First-principles data

amorphous In-Ga-Zn oxide (In:Ga:Zn = 1:4:1), Ga atom (bonded to 4 O; 3.82 Å from the defect) at interstitial H (charge -1; as a hydroxyl; nearest metals Ga at 2.4 Å, Zn at 2.5 Å, Zn at 2.5 Å, Ga at 2.8 Å and In at 3.0 Å); HSE06 on r²SCAN geometries (remark: such values missed their lab check; a learned potential made the glass; it may ionize in a larger cell; metals trap two of the electrons, and in HSE06 such forms are almost never as stable as charge +1); gallium-71 quadrupolar coupling C_Q: -18.2 MHz
InGaZnO4 [P2/m], Zn on Ga's site, Ga and Zn ordered in rows, charge +1, spin 1, about Cs symmetry, nucleus: Zn with 4 O at 1.94 to 1.99 Å, 2.47 Å from the atom with the most spin, mean of 2 alike; r²SCAN on HSE06 geometries (remark: a mean over unlike nuclei or directions; the sign means little, as η is near 1); ⁶⁷Zn electric quadrupole coupling e²qQ/h: 7.66 MHz
hcp Ru(0001)/fcc Ir(111) interface, the lowest in energy of 3 small samples, listed from the bottom up, strained by up to 0.3%, close-packed rows parallel, with about 50% of the atoms exchanged at random between the two interfacial planes; PBEsol (remark: the same calculation in r2SCAN missed its lab check; the mixing is imposed, and needn't be stable); work of adhesion (W_adh) between the lower ruthenium and upper iridium slabs, including the energy to unmix the interface: 6.02 J m-2
gas-phase reaction Ti(C6H6)2 → Ti(C6H6) + C6H6; a collision-limit estimate on r²SCAN-D4//PBE0-D3(BJ) with Lindemann falloff (remark: not checked against measurements; a ground state's spin is unsure; the products need a change of spin); log10 of an upper bound on the rate constant in s⁻¹ at 300 °C, in 100 Pa of N2: -8.2
oxygen volume diffusion in crystalline fcc aluminum; PBEsol (remark: the same calculation in r2SCAN missed its lab check); migration barrier of the interstitial O: 1.04 eV
O at the coincidence interface of Ir(111) with O-terminated α-quartz SiO2(0001), one solute atom per 0.83 nm², matched at 13:4 surface cells, rotated by 13.9°, SiO2 strained by -0.4% and -0.4%; PBEsol (remark: the same calculation in r2SCAN missed its lab check; an idealized interface, with no sites tried inside the SiO2; the partner has distorted; the fracture surfaces are metastable; the bare oxygen-rich face may have a lower form); Rice-Wang change in work of separation per solute atom, solute on the Ir fracture surface (negative if embrittling): -1.01 eV
HF-mediated Ge–Si bond scission in the SiGe model cluster Ge(OH)2F-SiH3 in water, 3 further explicit waters, etchant at 1 mol/L, an alternative to the lowest path found, direct path with no adduct; PBE0-D3(BJ)/SMD//B3LYP-D4 (remark: this method missed its lab check; ωB97M-V's barriers for Ge and SiGe are far above those from measured etch rates); Gibbs free energy barrier at 25 °C (largest rise from the reactants or any preceding minimum): 192.9 kJ mol⁻¹
amorphous indium gallium zinc oxide with an atomic ratio of In:Ga:Zn = 10:1:1, In atom (neighbours O at 2.10, 2.10, 2.12, 2.18 and 2.25 Å; H at 2.44 Å; nearest metal Ga at 3.25 Å; 2.44 Å from the defect) at interstitial H (charge 0; as H on metal; nearest metals Zn at 1.8 Å, In at 2.4 Å, Ga at 2.7 Å, In at 3.0 Å and Ga at 3.1 Å); r2SCAN (remark: a learned potential made the glass; this method's Ga and In couplings were 30 to 70% too small in two measured radicals; the isotropic part lacks core polarization; this form is never the stable one in HSE06); isotropic part of the ¹¹⁵In hyperfine tensor: -114 MHz; ¹¹⁵In A-tensor principal value (smallest by absolute value): -109 MHz; middle eigenvalue of the In-115 hyperfine matrix (ordered by magnitude): -114 MHz; ¹¹⁵In hyperfine coupling tensor principal component (largest in magnitude): -118 MHz
a-HfO2 with an OH site density of 6.7 sites/nm², reaction C6H6N* + H2 → aniline + H* at a full inhibitor layer of aniline (bound by aniline + OH* → C6H6N* + H2O; 4.2 per nm²), 1.19 nm² cell, gas at 10 Pa; transition-state theory on optB88-vdW//r²SCAN+rVV10 (remark: r2SCAN+rVV10 missed its lab check on layers' densities and losses; one patch of a glass that a learned potential made); log10(k_des/s⁻¹) of the gaseous product at 250 °C: 12.0
the gas-phase ligand exchange ScBr3 + AlH3 → ScHBr2 + AlH2Br; collision-limit rate theory on r²SCAN-D4//ωB97X-D3(BJ) (remark: not checked against measurements; no saddle was found, and the real rate may be far lower; the pair may be trapped as a complex); log10 rate constant (upper bound, cm3 molecule-1 s-1, 100 °C, high-P limit): -17.1; log10 rate constant (upper bound, cm3 molecule-1 s-1, 200 °C, high-P limit): -15.0; log10 rate constant (upper bound, cm3 molecule-1 s-1, 300 °C, high-P limit): -13.7; log10 rate constant (upper bound, cm3 molecule-1 s-1, 400 °C, high-P limit): -12.7
monoclinic ZrO2, copper on the zirconium site, charge -2, spin 1/2, about C1 symmetry, nucleus: O with 1 Cu at 1.96 Å and 3 Zr at 2.13 to 2.25 Å, 1.96 Å from the atom with the most spin; HSE06; isotropic part of the ¹⁷O hyperfine tensor: -33.6 MHz; anisotropic ¹⁷O hyperfine coupling constant b (A∥ = a + 2b): -8.52 MHz; ¹⁷O quadrupolar coupling constant C_Q: -1.43 MHz; asymmetry parameter η: 0.33; spin density integrated over the atom's Voronoi cell: 0.045 electrons; spin-up minus spin-down s occupation in the atom's PAW sphere: 0.004 electrons
MoCl3 adsorbate on the mixed molybdenum/nitrogen termination of beta-Mo2N(001); RPBE//rev-vdW-DF2 (remark: the same calculation in rev-vdW-DF2 missed its lab check on binding energies; some starts fell apart, so it may be short-lived); free energy of adsorption with harmonic vibrational contributions at 200 °C and 10 Pa: -1.93 eV; free energy of adsorption with harmonic vibrational contributions at 300 °C and 10 Pa: -1.64 eV; free energy of adsorption with harmonic vibrational contributions at 400 °C and 10 Pa: -1.35 eV
amorphous indium gallium zinc oxide with an atomic ratio of In:Ga:Zn = 2:1:1, Zn atom (bonded to 5 O; to 4 O without the defect; 2.56 Å from the defect) at interstitial H (charge -1; as a hydroxyl; nearest metals Zn at 2.5 Å, Zn at 2.6 Å, Ga at 2.7 Å, In at 2.8 Å and Ga at 3.0 Å); HSE06 on r²SCAN geometries (remark: such values missed their lab check; a learned potential made the glass; the structure isn't a minimum in HSE06; metals trap two of the electrons, and in HSE06 such forms are almost never as stable as charge +1; includes a lasting rearrangement of the glass); ⁶⁷Zn quadrupole coupling constant (C_Q): -22.0 MHz
cyclo-C(CH2CH3)(SiH3)CHCHCHCH/CoSi2(110) (Co/Si termination); rev-vdW-DF2; shortest Si-Co distance (adsorbate Si, surface Co): 2.20 Å; shortest bond from adsorbate Si to surface Si: 2.44 Å; shortest H-Co distance (adsorbate H, surface Co): 1.56 Å; shortest H-Si distance (adsorbate H, surface Si): 1.72 Å; shortest C-Co distance (adsorbate C, surface Co): 2.16 Å; maximum C–C bond distance in the adsorbate: 1.55 Å
gas-phase dissociation TiF4(NMe3)⁻ → TiF4⁻ + NMe3; ωB97M-V//ωB97X-D3(BJ) (remark: not checked against measurements); dissociation energy at 0 K: 0.49 eV
SiF4 adsorbed on Si-CH3-terminated a-SiO2 (4.1 Si-CH3 nm⁻²), coverage 0.69 per nm², intact; r²SCAN+rVV10 (remark: one small patch, and a learned potential made the glass); Q_Bader(adsorbate), net: -0.03 e; adsorption-induced change in vacuum level, ΔE_vac: 0.06 eV
amorphous In-Ga-Zn oxide (In:Ga:Zn = 4:1:1), O atom (bonded to 2 In and 1 Ga at 1.82 to 2.30 Å), defect-free, quenched sample 3; r²SCAN with semicore states (remark: such values missed their lab check; a learned potential made the glass); NQCC C_Q for ¹⁷O: 4.57 MHz
bare Cu(111), reaction Ru(EtCp)(NC4H4) → C11H12NRu* + H* (by C-H scission; Ru(EtCp)(NC4H4) = (ethylcyclopentadienyl)(pyrrolyl)ruthenium), 0.88 nm² cell, gas at 10 Pa; transition-state theory on optB88-vdW//r²SCAN+rVV10 (remark: r2SCAN+rVV10 missed its lab check on sticking probabilities; a lower, reacted state exists; crowded by its periodic images; with estimated vibrations); k_B T² d ln k/dT for the reaction from the adsorbed state at 250 °C: 1.73 eV; log10 of the first-order rate constant for reaction of the adsorbed species, in s⁻¹, at 250 °C: -3.0; lg(k_rev/s⁻¹), T = 250 °C: 1.0; log10 of the fraction of impinging molecules that react at 250 °C: -7.5
GaN(10-10) with NH2 on every surface Ga and H on every surface N, one per atom, reaction N-H* + SiMe3(NMe2) → N-SiMe3* + HNMe2 (first ligand exchange), 0.99 nm² cell; ωB97M-V//r²SCAN+rVV10 (remark: r2SCAN+rVV10 missed its lab check on barriers); forward reaction barrier from the adsorbed state: 1.92 eV; E_TS − E(separated reactants): 1.27 eV; reverse barrier from the adsorbed products: 2.02 eV; overall reaction barrier, maximum energy rise from any state to a subsequent state, including product desorption: 1.92 eV
BN [F-43m], Cl on N's site; DD-RSH-CAM; zero-phonon line for hole capture in charge state +1: 5.04 eV; relaxation energy E_rel (hole capture, initial charge +1): 1.03 eV; average phonon energy ⟨ħω⟩ for hole trapping at a defect of charge +1: 108 meV; lower limit on the Huang–Rhys factor for hole capture by a center of charge +1: 9.5; classical barrier for nonradiative hole capture in charge state +1: 3.92 eV; luminescence peak if a centre of charge +1 captures a hole radiatively: 4.01 eV
wz-AlN:Sc (25 at.% of cations) with Sc in unbroken [0001] columns, stress-free, Al36Sc12N48 cell; HSE06; static dielectric constant perpendicular to c at fixed strain: 8.94; static dielectric tensor component ε_33 at fixed strain: 11.67
positively charged hydrogen interstitial bound to N at the 180° domain wall on the (21-30) plane of wurtzite GaN, an IDB* with a kink every 2½ cells, whose step moves those kinks, charge +1, one defect per 87 Å² of wall; r²SCAN+rVV10 (remark: not checked against measurements; uncorrected for its images' field, which can attract the wall); energy of attraction between the defect and the domain wall (negative if they repel): 0.590 eV; magnitude of ΔE between the domains on either side of the wall: 0.000 eV
reaction GeCl3(O2CH)(g) → GeCl3(g) + O2CH(g); ωB97M-V//ωB97X-D3(BJ) (remark: not checked against measurements); bond dissociation energy D_0: 3.83 eV
bulk solid Ga(C7H13N)(N3)H2 (C7H13N structure in SMILES: C1CN2CCC1CC2), molecular crystal, space group P21/c, 8 formula units per primitive cell, an ordered model of a disordered crystal; r²SCAN+rVV10//rev-vdW-DF2 (remark: the same calculation in rev-vdW-DF2 missed its lab check on differences between like compounds); electronic energy change on sublimation (no vibrational terms): 116.1 kJ mol⁻¹; heat of sublimation at 298 K (approximated as static energy − 2RT): 111.1 kJ mol⁻¹